Relaxed structures from a DFT study of the reaction Zr(NMe2)4 → Zr(NMe2)3* + NMe2* (dissociative adsorption) on bare Ge(100), with buckled dimers (p(2×2))

They can include metastable forms and reference structures, such as a clean host or a free molecule. Learned potentials proposed many of the starting structures, and made any amorphous part.

A slab (C8Ge56H40N4Zr), relaxed in r2SCAN+rVV10 with the first 32 atoms held:
109
Lattice="11.3135 0 0 0 11.3135 0 0 0 30" pbc="T T F"
H 3.683 0.842 6.007
H 9.322 0.855 6
H 4.815 1.974 6.007
H 10.459 1.992 6
H 0.855 3.665 6
H 6.498 3.683 6.007
H 1.992 4.802 6
H 7.63 4.815 6.007
H 3.665 6.511 6
H 9.34 6.498 6.007
H 4.802 7.649 6
H 10.472 7.63 6.007
H 0.842 9.34 6.007
H 6.511 9.322 6
H 1.974 10.472 6.007
H 7.649 10.459 6
Ge 2.828 0 6.938
Ge 8.485 0 6.938
Ge 0 2.828 6.938
Ge 5.657 2.828 6.938
Ge 2.828 5.657 6.938
Ge 8.485 5.657 6.938
Ge 0 8.485 6.938
Ge 5.657 8.485 6.938
Ge 1.414 1.414 8.352
Ge 7.071 1.414 8.352
Ge 4.243 4.243 8.352
Ge 9.899 4.243 8.352
Ge 1.414 7.071 8.352
Ge 7.071 7.071 8.352
Ge 4.243 9.899 8.352
Ge 9.899 9.899 8.352
Ge 11.302 0.028 9.755
Ge 8.527 2.798 9.764
Ge 2.787 2.858 9.764
Ge 0.011 5.629 9.755
Ge 5.656 5.664 9.76
Ge 2.876 8.45 9.758
Ge 8.437 8.521 9.758
Ge 5.658 11.306 9.76
Ge 4.215 1.421 11.102
Ge 7.098 4.235 11.103
Ge 9.868 7.064 11.058
Ge 1.444 9.906 11.058
Ge 9.925 1.42 11.268
Ge 1.388 4.237 11.267
Ge 4.271 7.047 11.255
Ge 7.043 9.924 11.255
Ge 11.312 8.486 12.347
Ge 2.802 0.016 12.501
Ge 5.656 2.828 12.464
Ge 8.511 5.64 12.503
Ge 8.485 0.011 12.687
Ge 2.829 5.647 12.687
Ge 5.657 8.485 12.732
Ge 0 2.829 12.782
Ge 1.378 7.223 13.89
Ge 9.932 9.747 13.892
Ge 7.093 1.553 14.048
Ge 4.221 4.105 14.048
Ge 1.561 1.405 14.116
Ge 9.755 4.254 14.117
Ge 7.239 7.111 14.08
Ge 4.077 9.862 14.078
Ge 4.954 0.69 14.86
Ge 6.361 4.97 14.861
Ge 10.751 6.327 15.085
Ge 0.56 10.648 15.083
Ge 9.008 8.121 15.514
Ge 2.305 8.852 15.506
Ge 3.299 2.399 15.659
Ge 8.015 3.26 15.659
H 2.101 5.94 16.479
H 9.213 11.017 16.491
H 10.107 1.222 16.684
H 1.194 4.43 16.683
N 0.06 6.199 16.987
N 11.259 10.777 16.988
C 9.988 0.202 17.074
C 1.325 5.45 17.069
H 1.031 1.243 17.407
H 10.271 4.43 17.41
Zr 0.026 8.489 17.582
H 9.388 5.944 17.69
H 1.933 11.052 17.678
C 0.953 0.211 17.769
C 10.363 5.46 17.773
H 2.962 7.414 18.007
H 8.4 9.536 18.037
H 9.658 0.274 18.116
H 1.661 5.379 18.109
H 0.668 0.238 18.825
H 10.654 5.428 18.827
C 2.83 7.982 18.923
H 3.587 8.779 18.925
H 7.8 8.171 18.972
N 9.893 8.43 19.04
N 1.491 8.542 19.018
C 8.548 8.977 18.957
H 3.034 7.324 19.781
H 8.346 9.637 19.812
H 9.286 6.882 20.329
C 10.026 7.693 20.285
C 1.38 9.289 20.26
H 2.123 10.099 20.285
H 11.018 7.253 20.38
H 0.391 9.732 20.367
H 1.571 8.648 21.132
H 9.846 8.34 21.155

A slab (C8Ge56H40N4Zr), relaxed in r2SCAN+rVV10 with the first 32 atoms held:
109
Lattice="11.3135 0 0 0 11.3135 0 0 0 30" pbc="T T F"
H 3.683 0.842 6.007
H 9.322 0.855 6
H 4.815 1.974 6.007
H 10.459 1.992 6
H 0.855 3.665 6
H 6.498 3.683 6.007
H 1.992 4.802 6
H 7.63 4.815 6.007
H 3.665 6.511 6
H 9.34 6.498 6.007
H 4.802 7.649 6
H 10.472 7.63 6.007
H 0.842 9.34 6.007
H 6.511 9.322 6
H 1.974 10.472 6.007
H 7.649 10.459 6
Ge 2.828 0 6.938
Ge 8.485 0 6.938
Ge 0 2.828 6.938
Ge 5.657 2.828 6.938
Ge 2.828 5.657 6.938
Ge 8.485 5.657 6.938
Ge 0 8.485 6.938
Ge 5.657 8.485 6.938
Ge 1.414 1.414 8.352
Ge 7.071 1.414 8.352
Ge 4.243 4.243 8.352
Ge 9.899 4.243 8.352
Ge 1.414 7.071 8.352
Ge 7.071 7.071 8.352
Ge 4.243 9.899 8.352
Ge 9.899 9.899 8.352
Ge 11.295 0.022 9.76
Ge 8.53 2.787 9.764
Ge 2.789 2.87 9.758
Ge 0.012 5.638 9.765
Ge 5.644 5.661 9.758
Ge 2.857 8.455 9.757
Ge 8.456 8.517 9.755
Ge 5.673 11.302 9.759
Ge 4.218 1.427 11.076
Ge 7.084 4.221 11.085
Ge 9.886 7.083 11.086
Ge 1.411 9.881 11.077
Ge 4.248 7.051 11.246
Ge 7.084 9.931 11.249
Ge 9.925 1.414 11.28
Ge 1.386 4.237 11.275
Ge 2.764 0.054 12.435
Ge 5.643 2.822 12.469
Ge 8.484 5.643 12.458
Ge 11.261 8.532 12.455
Ge 2.832 5.643 12.712
Ge 5.693 8.46 12.665
Ge 8.531 11.29 12.732
Ge 0.027 2.809 12.784
Ge 4.191 9.976 13.914
Ge 7.143 1.567 14.037
Ge 9.737 4.255 14.037
Ge 1.31 7.156 13.972
Ge 1.498 1.3 14.122
Ge 4.219 4.09 14.079
Ge 7.251 7.114 14.053
Ge 10.004 9.836 14.085
Ge 4.991 0.77 14.827
Ge 6.37 4.973 14.837
Ge 10.593 6.334 15.117
Ge 2.147 9.205 15.07
Ge 3.246 2.351 15.63
Ge 8.048 3.276 15.625
Ge 8.904 8.184 15.613
Ge 0.36 10.926 15.617
H 4.594 7.763 15.904
H 1.702 4.87 16.187
H 3.344 6.553 16.176
H 0.304 3.811 16.385
C 3.825 7.432 16.614
C 0.85 4.649 16.834
N 2.849 8.509 16.856
N 11.29 5.825 16.958
H 4.481 9.835 17.075
H 9.63 4.636 17.547
H 4.321 7.148 17.545
Zr 0.853 7.764 17.637
C 3.533 9.598 17.573
H 2.921 10.502 17.569
H 1.216 4.331 17.813
C 10.189 5.515 17.89
H 9.487 6.351 17.935
H 2.982 5.612 18.322
H 9.016 8.317 18.601
H 3.748 9.298 18.605
H 9.175 10.068 18.624
N 10.993 9.023 18.665
H 0.18 11.076 18.746
H 10.591 5.314 18.889
C 9.597 9.135 19.021
H 1.525 9.972 19.045
C 0.454 10.122 19.213
C 2.703 5.918 19.329
N 1.652 6.923 19.329
H 3.609 6.287 19.832
H 2.381 5.015 19.866
H 9.478 9.143 20.114
H 0.312 10.193 20.3
C 1.263 7.195 20.703
H 0.437 7.901 20.741
H 0.949 6.27 21.206
H 2.104 7.604 21.283

A slab (C8Ge56H40N4Zr), relaxed in r2SCAN+rVV10 with the first 32 atoms held:
109
Lattice="11.3135 0 0 0 11.3135 0 0 0 30" pbc="T T F"
H 3.683 0.842 6.007
H 9.322 0.855 6
H 4.815 1.974 6.007
H 10.459 1.992 6
H 0.855 3.665 6
H 6.498 3.683 6.007
H 1.992 4.802 6
H 7.63 4.815 6.007
H 3.665 6.511 6
H 9.34 6.498 6.007
H 4.802 7.648 6
H 10.472 7.63 6.007
H 0.842 9.34 6.007
H 6.511 9.322 6
H 1.974 10.472 6.007
H 7.648 10.459 6
Ge 2.828 0 6.938
Ge 8.485 0 6.938
Ge 0 2.828 6.938
Ge 5.657 2.828 6.938
Ge 2.828 5.657 6.938
Ge 8.485 5.657 6.938
Ge 0 8.485 6.938
Ge 5.657 8.485 6.938
Ge 1.414 1.414 8.352
Ge 7.071 1.414 8.352
Ge 4.243 4.243 8.352
Ge 9.899 4.243 8.352
Ge 1.414 7.071 8.352
Ge 7.071 7.071 8.352
Ge 4.243 9.899 8.352
Ge 9.899 9.899 8.352
Ge 11.312 0.007 9.76
Ge 8.534 2.793 9.758
Ge 2.78 2.864 9.757
Ge 0.001 5.65 9.76
Ge 5.646 5.685 9.755
Ge 2.87 8.455 9.764
Ge 8.443 8.516 9.764
Ge 5.668 11.286 9.754
Ge 4.212 1.407 11.057
Ge 7.101 4.249 11.057
Ge 9.871 7.078 11.102
Ge 1.442 9.892 11.103
Ge 9.928 1.39 11.255
Ge 1.386 4.267 11.254
Ge 4.269 7.077 11.268
Ge 7.045 9.894 11.267
Ge 5.656 2.828 12.348
Ge 8.458 5.674 12.501
Ge -0.001 8.486 12.464
Ge 2.855 11.298 12.502
Ge 0.001 2.828 12.731
Ge 2.828 5.667 12.686
Ge 8.485 11.303 12.687
Ge 5.657 8.485 12.782
Ge 7.037 1.566 13.89
Ge 4.276 4.091 13.891
Ge 1.436 7.209 14.048
Ge 9.877 9.761 14.048
Ge 1.582 1.453 14.079
Ge 9.732 4.204 14.077
Ge 7.216 7.061 14.117
Ge 4.097 9.91 14.117
Ge 10.61 6.345 14.86
Ge 0.703 10.625 14.86
Ge 5.098 0.666 15.085
Ge 6.216 4.99 15.084
Ge 3.354 2.462 15.51
Ge 7.961 3.195 15.508
Ge 8.955 8.054 15.66
Ge 2.357 8.917 15.657
H 7.762 0.296 16.484
H 3.553 5.359 16.487
H 4.447 6.877 16.69
H 6.869 10.092 16.688
N 5.718 0.538 16.988
N 5.598 5.117 16.988
C 4.326 5.855 17.075
C 6.99 11.113 17.073
H 6.684 6.896 17.407
H 4.631 10.073 17.405
Zr 5.658 2.827 17.583
H 3.733 0.265 17.684
H 7.584 5.39 17.681
C 6.605 5.864 17.77
C 4.712 11.104 17.77
H 8.605 1.78 18.027
H 2.711 3.873 18.03
H 3.994 5.921 18.116
H 7.323 11.046 18.114
H 6.318 5.892 18.825
H 5 11.073 18.825
C 8.463 2.353 18.939
H 2.109 2.499 18.95
H 9.209 3.161 18.935
C 2.856 3.305 18.945
N 4.202 2.761 19.029
N 7.116 2.894 19.028
H 8.676 1.705 19.802
H 2.649 3.959 19.805
H 3.596 1.203 20.307
C 4.332 2.018 20.272
C 6.987 3.635 20.271
H 7.724 4.45 20.308
H 5.326 1.582 20.369
H 5.994 4.07 20.371
H 4.146 2.659 21.144
H 7.175 2.992 21.143

A slab (C8Ge56H40N4Zr), relaxed in r2SCAN+rVV10 with the first 32 atoms held:
109
Lattice="11.3135 0 0 0 11.3135 0 0 0 30" pbc="T T F"
H 3.683 0.842 6.007
H 9.322 0.855 6
H 4.815 1.974 6.007
H 10.459 1.992 6
H 0.855 3.665 6
H 6.498 3.683 6.007
H 1.992 4.802 6
H 7.63 4.815 6.007
H 3.665 6.511 6
H 9.34 6.498 6.007
H 4.802 7.649 6
H 10.472 7.63 6.007
H 0.842 9.34 6.007
H 6.511 9.322 6
H 1.974 10.472 6.007
H 7.649 10.459 6
Ge 2.828 0 6.938
Ge 8.485 0 6.938
Ge 0 2.828 6.938
Ge 5.657 2.828 6.938
Ge 2.828 5.657 6.938
Ge 8.485 5.657 6.938
Ge 0 8.485 6.938
Ge 5.657 8.485 6.938
Ge 1.414 1.414 8.352
Ge 7.071 1.414 8.352
Ge 4.243 4.243 8.352
Ge 9.899 4.243 8.352
Ge 1.414 7.071 8.352
Ge 7.071 7.071 8.352
Ge 4.243 9.899 8.352
Ge 9.899 9.899 8.352
Ge 11.308 0.005 9.76
Ge 8.524 2.784 9.759
Ge 2.789 2.872 9.757
Ge 0.008 5.646 9.762
Ge 5.64 5.673 9.758
Ge 2.86 8.451 9.766
Ge 8.45 8.521 9.755
Ge 5.671 11.304 9.756
Ge 4.219 1.427 11.077
Ge 7.086 4.23 11.071
Ge 9.893 7.104 11.09
Ge 1.42 9.879 11.102
Ge 7.057 9.912 11.245
Ge 9.923 1.391 11.256
Ge 1.4 4.262 11.259
Ge 4.252 7.054 11.263
Ge 5.653 2.836 12.447
Ge 8.509 5.628 12.439
Ge 0.038 8.454 12.497
Ge 2.847 11.294 12.462
Ge 0.025 2.803 12.713
Ge 2.804 5.677 12.729
Ge 5.659 8.493 12.706
Ge 8.523 11.27 12.705
Ge 7.054 1.507 13.964
Ge 4.155 4.053 14.03
Ge 9.883 4.337 13.995
Ge 7.254 7.109 14
Ge 4.109 9.902 14.035
Ge 1.58 1.402 14.051
Ge 1.388 7.183 14.1
Ge 9.872 9.694 14.081
Ge 6.242 5.049 14.762
Ge 0.709 10.57 14.834
Ge 5.029 0.622 15.136
Ge 8.02 3.42 15.3
Ge 10.723 6.25 15.29
Ge 2.421 8.909 15.619
Ge 3.251 2.384 15.668
Ge 8.911 7.985 15.664
H 0.712 3.853 16.232
H 7.313 10.22 16.176
H 5.834 9.34 16.524
H 1.885 5.061 16.787
C 6.473 10.156 16.884
N 5.751 0.12 16.951
H 11.126 1.526 16.982
C 0.894 4.617 16.994
N 11.133 5.586 17
Zr 7.561 1.446 17.099
H 9.866 2.674 17.44
H 10.726 10.386 17.43
N 9.32 0.627 17.638
H 5.4 3.139 17.552
C 10.308 1.699 17.696
H 4.007 10.586 17.809
H 0.972 7.129 17.939
H 6.863 9.874 17.869
C 4.729 0.074 18.007
H 4.192 1.021 18.045
H 0.961 4.11 17.967
C 0.019 6.583 18.039
H 10.518 7.312 18.023
H 9.132 9.878 17.989
C 9.87 10.676 18.061
C 5.897 3.38 18.503
H 6.148 4.449 18.472
H 10.739 1.787 18.702
N 7.079 2.562 18.704
H 0.018 6.094 19.022
H 5.204 11.207 18.977
H 10.235 10.735 19.096
H 5.155 3.219 19.297
C 7.768 2.867 19.936
H 8.643 2.226 20.049
H 8.099 3.914 19.956
H 7.113 2.71 20.804

A slab (C8Ge56H40N4Zr), relaxed in r2SCAN+rVV10 with the first 32 atoms held:
109
Lattice="11.3135 0 0 0 11.3135 0 0 0 30" pbc="T T F"
H 3.683 0.842 6.007
H 9.322 0.855 6
H 4.815 1.974 6.007
H 10.459 1.992 6
H 0.855 3.665 6
H 6.498 3.683 6.007
H 1.992 4.802 6
H 7.63 4.815 6.007
H 3.665 6.511 6
H 9.34 6.498 6.007
H 4.802 7.649 6
H 10.472 7.63 6.007
H 0.842 9.34 6.007
H 6.511 9.322 6
H 1.974 10.472 6.007
H 7.649 10.459 6
Ge 2.828 0 6.938
Ge 8.485 0 6.938
Ge 0 2.828 6.938
Ge 5.657 2.828 6.938
Ge 2.828 5.657 6.938
Ge 8.485 5.657 6.938
Ge 0 8.485 6.938
Ge 5.657 8.485 6.938
Ge 1.414 1.414 8.352
Ge 7.071 1.414 8.352
Ge 4.243 4.243 8.352
Ge 9.899 4.243 8.352
Ge 1.414 7.071 8.352
Ge 7.071 7.071 8.352
Ge 4.243 9.899 8.352
Ge 9.899 9.899 8.352
Ge 11.304 0.008 9.755
Ge 8.521 2.79 9.761
Ge 2.789 2.873 9.757
Ge 0.006 5.647 9.763
Ge 5.643 5.671 9.764
Ge 2.863 8.449 9.765
Ge 8.45 8.518 9.757
Ge 5.674 11.302 9.753
Ge 4.225 1.426 11.067
Ge 7.091 4.235 11.089
Ge 9.886 7.096 11.095
Ge 1.417 9.882 11.087
Ge 7.056 9.908 11.247
Ge 9.92 1.394 11.251
Ge 1.396 4.261 11.259
Ge 4.257 7.055 11.268
Ge 5.647 2.835 12.448
Ge 2.845 11.298 12.439
Ge 8.516 5.626 12.475
Ge 0.028 8.466 12.482
Ge 0.015 2.805 12.711
Ge 2.807 5.674 12.728
Ge 5.664 8.492 12.719
Ge 8.519 11.274 12.7
Ge 1.588 1.409 14.022
Ge 7.044 1.502 13.964
Ge 4.167 4.06 14.034
Ge 9.914 4.347 14.032
Ge 7.273 7.131 14.039
Ge 4.089 9.904 14.017
Ge 1.401 7.213 14.074
Ge 9.881 9.711 14.073
Ge 6.258 5.057 14.771
Ge 0.724 10.579 14.81
Ge 5.001 0.619 15.129
Ge 8.024 3.412 15.304
Ge 10.781 6.307 15.302
Ge 2.418 8.915 15.626
Ge 3.233 2.391 15.663
Ge 8.953 8.021 15.693
H 7.147 10.075 16.067
H 1.949 5.285 16.434
H 5.631 9.284 16.503
H 10.409 1.928 16.573
H 0.893 3.894 16.747
C 6.35 10.05 16.818
N 5.711 0.057 16.934
H 11.177 0.372 16.924
N 0.011 5.821 17.028
Zr 7.502 1.42 17.07
C 1.141 4.92 17.074
C 10.512 1.152 17.337
H 5.329 3.136 17.527
N 9.228 0.59 17.699
H 9.908 4.368 17.713
H 6.785 9.735 17.772
H 3.938 10.582 17.787
C 10.271 5.39 17.926
H 9.416 6.068 17.863
C 4.694 0.034 17.996
H 4.199 1.002 18.061
H 1.532 4.848 18.098
H 11.025 1.589 18.205
H 9.833 9.938 18.189
C 5.832 3.366 18.478
H 6.098 4.432 18.453
C 9.351 10.813 18.645
N 7.003 2.532 18.672
H 10.64 5.399 18.961
H 8.37 10.5 19.012
H 5.167 11.124 18.959
H 5.089 3.21 19.273
H 9.947 11.12 19.515
C 7.702 2.831 19.901
H 8.043 3.875 19.915
H 8.574 2.185 20.008
H 7.05 2.684 20.773

A slab (C8Ge56H40N4Zr), relaxed in r2SCAN+rVV10 with the first 32 atoms held:
109
Lattice="11.3135 0 0 0 11.3135 0 0 0 30" pbc="T T F"
H 3.683 0.842 6.007
H 9.322 0.855 6
H 4.815 1.974 6.007
H 10.459 1.992 6
H 0.855 3.665 6
H 6.498 3.683 6.007
H 1.992 4.802 6
H 7.63 4.815 6.007
H 3.665 6.511 6
H 9.34 6.498 6.007
H 4.802 7.649 6
H 10.472 7.63 6.007
H 0.842 9.34 6.007
H 6.511 9.322 6
H 1.974 10.472 6.007
H 7.649 10.459 6
Ge 2.828 0 6.938
Ge 8.485 0 6.938
Ge 0 2.828 6.938
Ge 5.657 2.828 6.938
Ge 2.828 5.657 6.938
Ge 8.485 5.657 6.938
Ge 0 8.485 6.938
Ge 5.657 8.485 6.938
Ge 1.414 1.414 8.352
Ge 7.071 1.414 8.352
Ge 4.243 4.243 8.352
Ge 9.899 4.243 8.352
Ge 1.414 7.071 8.352
Ge 7.071 7.071 8.352
Ge 4.243 9.899 8.352
Ge 9.899 9.899 8.352
Ge 11.309 0.001 9.76
Ge 8.524 2.784 9.761
Ge 2.788 2.873 9.755
Ge 0.006 5.648 9.762
Ge 5.64 5.674 9.759
Ge 2.863 8.451 9.768
Ge 8.449 8.523 9.754
Ge 5.671 11.303 9.754
Ge 4.216 1.424 11.069
Ge 7.082 4.23 11.073
Ge 9.887 7.105 11.088
Ge 1.421 9.876 11.106
Ge 7.057 9.911 11.246
Ge 9.923 1.385 11.255
Ge 1.398 4.261 11.257
Ge 4.262 7.06 11.27
Ge 5.645 2.833 12.439
Ge 8.5 5.634 12.439
Ge 0.029 8.453 12.501
Ge 2.847 11.298 12.461
Ge 0.022 2.798 12.706
Ge 2.814 5.674 12.721
Ge 5.67 8.498 12.724
Ge 8.523 11.262 12.709
Ge 1.584 1.416 14.046
Ge 7.042 1.502 13.954
Ge 4.164 4.058 14.026
Ge 9.886 4.34 13.972
Ge 7.281 7.125 14.028
Ge 4.112 9.918 14.04
Ge 1.412 7.194 14.086
Ge 9.877 9.689 14.097
Ge 6.252 5.061 14.751
Ge 0.714 10.582 14.822
Ge 5.015 0.646 15.154
Ge 8.019 3.418 15.266
Ge 10.82 6.191 15.286
Ge 2.421 8.925 15.618
Ge 3.223 2.422 15.68
Ge 8.978 7.954 15.693
H 7.299 10.209 16.149
H 5.813 9.353 16.533
H 2.077 5.613 16.639
H 11.173 1.456 16.866
N 0.009 5.398 16.921
C 6.473 10.16 16.874
N 5.77 0.135 16.954
Zr 7.596 1.447 17.074
H 9.944 2.644 17.281
C 1.334 5.673 17.438
H 10.721 10.341 17.413
N 9.359 0.625 17.592
C 10.369 1.677 17.584
H 5.454 3.154 17.568
H 9.335 5.185 17.564
H 4.032 10.619 17.84
H 1.425 6.666 17.911
H 6.88 9.877 17.852
C 4.763 0.101 18.026
C 10.322 5.433 17.966
H 9.133 9.898 18.04
H 4.235 1.052 18.069
C 9.892 10.68 18.055
H 1.599 4.917 18.189
C 5.967 3.39 18.512
H 6.219 4.46 18.48
H 10.244 6.413 18.469
H 10.817 1.807 18.578
N 7.152 2.57 18.687
H 10.565 4.687 18.737
H 5.251 11.231 18.99
H 10.288 10.775 19.075
H 5.24 3.227 19.319
C 7.86 2.866 19.911
H 8.178 3.917 19.941
H 8.746 2.236 19.997
H 7.224 2.688 20.789

A slab (C8Ge56H40N4Zr), relaxed in r2SCAN+rVV10 with the first 32 atoms held:
109
Lattice="11.3135 0 0 0 11.3135 0 0 0 30" pbc="T T F"
H 3.683 0.842 6.007
H 9.322 0.855 6
H 4.815 1.974 6.007
H 10.459 1.992 6
H 0.855 3.665 6
H 6.498 3.683 6.007
H 1.992 4.802 6
H 7.63 4.815 6.007
H 3.665 6.511 6
H 9.34 6.498 6.007
H 4.802 7.648 6
H 10.472 7.63 6.007
H 0.842 9.34 6.007
H 6.511 9.322 6
H 1.974 10.472 6.007
H 7.648 10.459 6
Ge 2.828 0 6.938
Ge 8.485 0 6.938
Ge 0 2.828 6.938
Ge 5.657 2.828 6.938
Ge 2.828 5.657 6.938
Ge 8.485 5.657 6.938
Ge 0 8.485 6.938
Ge 5.657 8.485 6.938
Ge 1.414 1.414 8.352
Ge 7.071 1.414 8.352
Ge 4.243 4.243 8.352
Ge 9.899 4.243 8.352
Ge 1.414 7.071 8.352
Ge 7.071 7.071 8.352
Ge 4.243 9.899 8.352
Ge 9.899 9.899 8.352
Ge 11.304 0.011 9.755
Ge 8.523 2.79 9.762
Ge 2.788 2.874 9.762
Ge 0.016 5.646 9.758
Ge 5.644 5.664 9.754
Ge 2.866 8.445 9.762
Ge 8.45 8.52 9.76
Ge 5.661 11.306 9.759
Ge 4.222 1.436 11.088
Ge 7.077 4.222 11.081
Ge 9.878 7.073 11.082
Ge 1.416 9.874 11.083
Ge 7.051 9.917 11.249
Ge 9.929 1.398 11.256
Ge 1.406 4.272 11.269
Ge 4.257 7.043 11.255
Ge 8.507 5.615 12.447
Ge 5.642 2.834 12.474
Ge 0.018 8.448 12.456
Ge 2.818 11.309 12.461
Ge 8.465 0.018 12.703
Ge 11.301 2.852 12.715
Ge 2.84 5.668 12.743
Ge 5.656 8.481 12.699
Ge 1.581 1.492 14.046
Ge 9.74 4.241 14.038
Ge 7.21 7.021 13.974
Ge 9.914 9.795 14.002
Ge 4.11 9.887 14.041
Ge 7.133 1.607 14.063
Ge 4.265 4.1 14.054
Ge 1.403 7.21 14.051
Ge 5.001 0.707 14.808
Ge 0.72 10.672 14.818
Ge 6.31 5.007 15.148
Ge 10.8 6.13 15.184
Ge 9.089 7.941 15.394
Ge 3.315 2.377 15.639
Ge 2.349 8.966 15.585
Ge 8.126 3.255 15.694
H 4.622 7.382 16.078
H 3.678 5.934 16.377
H 0.145 3.597 16.458
H 1.642 4.492 16.787
C 4.494 6.545 16.785
N 5.742 5.785 16.923
H 7.105 11.198 16.875
N 11.136 5.612 16.96
C 0.581 4.383 17.08
Zr 7.017 7.631 17.132
H 8.228 9.927 17.355
H 4.62 10.813 17.374
H 1.41 6.919 17.555
N 6.183 9.411 17.56
C 7.261 10.391 17.606
H 4.753 4.105 17.747
H 11.081 7.557 17.748
C 0.372 6.648 17.812
H 4.168 6.943 17.754
H 6.502 4.166 18.034
C 5.596 4.768 17.974
H 8.604 5.447 18.05
H 4.131 9.225 17.96
C 4.929 9.965 18.005
H 0.568 4.033 18.12
H 7.352 10.838 18.605
H 5.419 5.25 18.942
H 0.374 6.31 18.857
N 7.814 7.204 18.933
C 8.52 5.938 19.027
H 5.012 10.341 19.034
H 9.545 6.084 19.382
H 8.012 5.25 19.717
H 7.247 8.852 20.094
C 7.801 7.919 20.19
H 8.822 8.15 20.523
H 7.329 7.318 20.98
